C13H15N3O2S (P-1) | r2SCAN+rVV10 | field gradient Vzz (S): 5.43 ×10²¹ V/m² | field gradient's asymmetry (S): 0.26 | quadrupole coupling size (S): 9.12 MHz | highest NQR line (S): 4.61 MHz
KV2(PO4)3 (Cc) | r2SCAN+U shifted to the HSE06 gap | refractive index at 589 nm (nearly perpendicular to the bc plane): 1.96 | refractive index at 589 nm (along b): 2.01 | refractive index at 589 nm (at 8° from c): 2.05